First-principles data

With HSEsol, we obtain for the (Nb_{Hf}–Lu_{Hf}) defect complex in m-HfO₂ (in its lowest form at each charge) (remark: not checked against measurements) a relaxation volume of the defect with charge 0 of 0.9 Å³, a slope of the defect formation energy versus biaxial strain in the (001) plane (tensile positive) for charge state 0 of -15 meV/% and a strain coefficient of the formation energy for uniaxial stress along [100], tension positive, charge state q = 0 of -4 meV/%.

With DFT-HSE06, we obtain for S on Si's site next to interstitial H in diamond cubic Si (Fd-3m) (in its lowest form at each charge) a relaxation volume ΔV_rel of the +1 charge state, Fermi energy at the valence band edge of 5.0 Å³, a relaxation volume in charge state +1 with the Fermi level at the conduction band minimum of 2.2 Å³, a sensitivity of the defect formation energy to biaxial tensile strain in the (001) plane, charge state +1, electron chemical potential at the VBM of -39 meV/%, a strain derivative of the defect formation energy for uniaxial stress along [110] (tensile strain positive), charge state +1, EF at the VBM, minimum over defect orientations of -42 meV/% and a max. dE_f/dε over orientations (uniaxial stress ∥ [110], tensile ε > 0, q = +1, EF = E_VBM) of 6 meV/%.

Calculations on He bound to the Al vacancy in OsAl (No. 221) (He next to 7 Al and 7 Os, one Os atom moved from its own site to a site of Al) with DFT-r2SCAN (remark: rough, from a coarse k-mesh) yield a relaxation volume ΔV_rel of 2.1 Å³.

With DFT-r2SCAN, we obtain for the (N_{C}–Ge_{C}) defect complex in cubic diamond (C) (in its lowest form at each charge) a relaxation volume ΔV_rel of the +1 charge state, Fermi energy at the valence band edge of 10.6 Å³, a relaxation volume in charge state +1 with the Fermi level at the conduction band minimum of 11.5 Å³, a sensitivity of the defect formation energy to biaxial tensile strain in the (001) plane, charge state +1, electron chemical potential at the VBM of -535 meV/%, a strain derivative of the defect formation energy for uniaxial stress along [110] (tensile strain positive), charge state +1, EF at the VBM, minimum over defect orientations of -275 meV/% and a max. dE_f/dε over orientations (uniaxial stress ∥ [110], tensile ε > 0, q = +1, EF = E_VBM) of -253 meV/%.

Calculations on Li on Ga's site next to Sn on Ga's site in wurtzite GaN (P63mc) (in its lowest form at each charge) with DFT-HSE06 (remark: not checked against measurements) yield a relaxation volume of the defect with charge 0 of 7.9 Å³, a slope of the defect formation energy versus biaxial strain in the (001) plane (tensile positive) for charge state 0 of -165 meV/%, a lowest slope of formation energy vs. tensile strain among defect orientations, uniaxial stress along [100], charge 0 of -73 meV/% and a rate of change of the formation energy with uniaxial-stress tensile strain along [100], q = 0, highest value over orientations of -46 meV/%.

Calculations on the (N_{O}–Mg_{Sc}) defect complex in cubic Sc₂O₃ (in its lowest form at each charge) with DD-r²SCAN (remark: not checked against measurements) yield a relaxation volume ΔV_rel of the +2 charge state, Fermi energy at the valence band edge of 4.8 Å³ and a relaxation volume in charge state +2 with the Fermi level at the conduction band minimum of 7.4 Å³.

With DFT-PBEsol, we obtain for interstitial Pt in zinc-blende ZnS (F-43m) (in the lowest form on its migration path) (remark: not checked against measurements) a relaxation volume of the defect with charge 0 of 21.4 Å³.

With DD-r²SCAN, we obtain for the (Vac_{N}–B_{Si}) defect complex in sinoite (Si₂N₂O) (in its lowest form at each charge) (remark: not checked against measurements) a relaxation volume of the defect with charge 0 of -10.8 Å³, a slope of the defect formation energy versus biaxial strain in the (001) plane (tensile positive) for charge state 0 of 115 meV/% and a strain coefficient of the formation energy for uniaxial stress along [100], tension positive, charge state q = 0 of 49 meV/%.

Calculations on interstitial Co in rhombohedral LaAlO3 (R-3c) (in the lowest form on its migration path) with DFT-r2SCAN (remark: rough, as the host's stress is far from linear; a rival form or path lies close; depends on the cell's size; not checked against measurements) yield a relaxation volume of the defect with charge 0 of 12.5 Å³.

Calculations on interstitial O next to a vacancy of Al in Al2Lu (Fd-3m) with DFT-r2SCAN yield a relaxation volume in a 192-site supercell of 4.3 Å³, a separation between the defect atom and its nearest Al neighbour of 1.81 angstrom and a d(O–vac) of 1.74 angstrom.

Calculations on the (S_{As}–Cu_{Ga}) defect complex in zinc-blende GaAs (No. 216) (in its lowest form at each charge) with DD-r²SCAN yield a relaxation volume of the defect with charge 0 of -9.4 Å³, a min. slope of formation energy vs. (001) biaxial tensile strain across orientational variants of the defect, charge 0 of 42 meV/%, a (dE_f/dε_∥)_max over orientations, (001) biaxial strain, tension positive, q = 0 of 67 meV/%, a lowest slope of formation energy vs. tensile strain among defect orientations, uniaxial stress along [110], charge 0 of 12 meV/% and a rate of change of the formation energy with uniaxial-stress tensile strain along [110], q = 0, highest value over orientations of 54 meV/%.

With DFT-HSE06, we obtain for the (Zr_{Si}–B_{Si}) defect complex in quartz (SiO₂) (No. 154) (in its lowest form at each charge) (remark: not checked against measurements) a relaxation volume of the defect with charge 0 of 7.6 Å³.

With DFT-PBEsol, we obtain for the (Vac_{W}–Au_{W}) defect complex in alpha-W (in the lowest form on its migration path) (remark: this method missed its lab check) a relaxation volume ΔV_rel of -5.0 Å³.

Calculations on the (Nᵢ–Ti_{Si}) defect complex in 4H-SiC (No. 186) (in its lowest form at each charge) with DD-r²SCAN (remark: not checked against measurements) yield a relaxation volume ΔV_rel of the -1 charge state, Fermi energy at the valence band edge of 16.8 Å³, a relaxation volume in charge state -1 with the Fermi level at the conduction band minimum of 16.3 Å³, a sensitivity of the defect formation energy to biaxial tensile strain in the (001) plane, charge state -1, electron chemical potential at the VBM of -252 meV/%, a strain derivative of the defect formation energy for uniaxial stress along [100] (tensile strain positive), charge state -1, EF at the VBM, minimum over defect orientations of -127 meV/% and a max. dE_f/dε over orientations (uniaxial stress ∥ [100], tensile ε > 0, q = -1, EF = E_VBM) of -47 meV/%.

Calculations on the (Vac_{Zn}–Al_{Zn}) defect complex in cubic ZnSe (in its lowest form at each charge) with DD-r²SCAN (remark: not checked against measurements) yield a relaxation volume of the defect with charge 0 of -8.0 Å³, a min. slope of formation energy vs. (001) biaxial tensile strain across orientational variants of the defect, charge 0 of 8 meV/%, a (dE_f/dε_∥)_max over orientations, (001) biaxial strain, tension positive, q = 0 of 37 meV/%, a lowest slope of formation energy vs. tensile strain among defect orientations, uniaxial stress along [110], charge 0 of 0 meV/% and a rate of change of the formation energy with uniaxial-stress tensile strain along [110], q = 0, highest value over orientations of 34 meV/%.

Calculations on the (Sn_{In}–C_{O}) defect complex in bixbyite In₂O₃ (No. 206) (in its lowest form at each charge) with DFT-HSE06 (remark: the pair may not be bound; not checked against measurements) yield a relaxation volume ΔV_rel of the +2 charge state, Fermi energy at the valence band edge of 5.1 Å³ and a relaxation volume in charge state +2 with the Fermi level at the conduction band minimum of 17.0 Å³.